| crystal | case | method | remark | result |
|---|---|---|---|---|
| interstitial H near the interface of orthorhombic Hf0.5Zr0.5O2(100) on amorphous Al2O3 | 3.6 Å into the amorphous Al2O3 from interface 1, bonded to 1 O at charge +1, bonded to 2 Al at charge -1 | TASK | one site in one model; includes a wider rearrangement of the stack; the same calculation in HSE06 missed its lab check | defect charge transition energy (+1/-1) above the valence band edge of orthorhombic Hf0.5Zr0.5O2 3.37 eV |
| an O vacancy with 2 Al in place of Hf and Zr beside it near the interface of orthorhombic Hf0.5Zr0.5O2(100) on amorphous SiO2 | 0.3 Å into the orthorhombic Hf0.5Zr0.5O2 from interface 1 | HISS | one site in one model; involves a charge at which the stack's own anions bond to each other; the same calculation in HSE06 missed its lab check | defect charge transition energy (+2/0) above the valence band edge of orthorhombic Hf0.5Zr0.5O2 2.09 eV |